DFT results

Within r2SCAN, Ge3 S2 Te1 (Pnma, No. 62) is found to have a static dielectric constant of 15.0.
Within r2SCAN, Ba1 Na2 S4 Sn1 (I$\bar{4}$2d, No. 122) is found to have a static dielectric constant of 10.9.